First-principles data

| compound | space group | case | theory | remark | substitution energy E_sub [eV] |
|---|---|---|---|---|---|
| monoclinic CaGe2O5 | - | substitutional vanadium on the Ca site, 1 of 4 replaced | hybrid DFT (HSE06) | - | 2.40 |
| rock salt InP | Fm-3m, cubic | substitutional Sb on the P site (SbP), 1 of 16 replaced | DFT (PBEsol) | - | 0.44 |
| Li2InAlSe4 | I-42m | Pb substituting for In, 1 in 4 | r2SCAN+rVV10 | - | 1.35 |
| strontium calcium iodide (SrCaI4) | P2/m, monoclinic | substitutional Br on the I site (BrI) (next to 1 Ca and 2 Sr), 1 of 16 replaced | r2SCAN+D3(BJ) | - | -0.55 |
| potassium copper niobium selenide (KCu2NbSe4) | Pm, monoclinic | substitutional As on the Se site (AsSe) (next to 1 Cu and 1 Nb), 1 of 16 replaced | DFT (PBEsol) | doubtful | 1.94 |
| Ca4Sn3GeN8 | R-3m, rhombohedral | substitutional Bi on the Sn site (BiSn), 1 of 6 replaced | mBEEF | doubtful: it includes the strain energy of another functional's geometry | 2.75 |
| L10 AuCu | P4/mmm, tetragonal | substitutional W on the Cu site (WCu), 1 of 16 replaced | DFT (r2SCAN) | - | 2.45 |
| L10 NiPt | P4/mmm, tetragonal | substitutional Zn on the Ni site (ZnNi), 1 of 16 replaced | DFT (PBEsol) | - | -0.83 |
| eitelite Na2MgC2O6 | - | substitutional B on the C site (BC), 1 of 8 replaced | DFT (r2SCAN) | - | -0.77 |
| LaCu2BiO2Te2 | P4mm, tetragonal | substitutional Sn on the Bi site (SnBi), 1 of 4 replaced | DFT (r2SCAN) | - | -0.38 |
| intermetallic HfZn3Ga3 | R-3m, rhombohedral | substitutional Cd on the Ga site (CdGa), 1 of 12 replaced | PET-MAD-S 1.6 (machine-learned potential) | - | 0.75 |
| delta-WN | P-6m2, hexagonal | substitutional Se on the N site (SeN), 1 of 18 replaced | DFT (PBEsol) | - | 4.33 |
| rhombohedral BaTiO3 | R3m, rhombohedral | substitutional Mg on the Ti site (MgTi), 1 of 7 replaced | DFT (r2SCAN) | - | 5.92 |
| Y6ZnTe3S2 | C2/m, monoclinic | substitutional P on the S site (PS), 1 of 6 replaced | MACE-MPA-0 (machine-learned potential) | - | 0.56 |
| orthorhombic CaTiO3 | Pnma | Lu substituting for Ca, 1 in 8 | PET-OMat-S (machine-learned potential) | - | -1.33 |
| intermetallic SrRhNiGa2 | I-4m2, tetragonal | substitutional Cu on the Rh site (CuRh), 1 of 5 replaced | DFT (r2SCAN) | - | 1.39 |
| In3GaNAs3 | P1, triclinic | substitutional Si on the Ga site (SiGa), 1 of 4 replaced | PET-OMat-S (machine-learned potential) | - | 0.20 |
| Ca2Rh3Pt | R-3m | Mg substituting for Ca, 1 in 8 | MS0 | doubtful: it includes the strain energy of another functional's geometry | 0.63 |
| 2H-TaSe2 | P63/mmc | Au substituting for Ta, 1 in 8 | PET-MAD-S 1.6 (machine-learned potential) | doubtful: it includes the strain energy of another functional's geometry | 3.48 |
| WC-type MoC | - | substitutional Zr on the Mo site (ZrMo), 1 of 18 replaced | MACE-MPA-0 (machine-learned potential) | - | -0.19 |
| AlB2-type ZrB2 | P6/mmm | Ir substituting for Zr, 1 in 8 | mBEEF | doubtful: it includes the strain energy of another functional's geometry | 4.96 |
| calcium manganese nickel arsenide (Ca2MnNi3As4) | C222, orthorhombic | substitutional P on the As site (PAs) (site 1 of 3), 1 of 12 replaced | DFT (PBEsol) | - | -0.45 |
| In7GaAs8 | P2 | Sn substituting for As (site 4 of 4), 1 in 16 | DFT (r2SCAN) | doubtful | 1.55 |
| chromium iron arsenide (CrFeAs) | P-62m, hexagonal | substitutional Ni on the Cr site (NiCr), 1 of 9 replaced | MACE-MPA-0 (machine-learned potential) | not the ground state | 0.14 |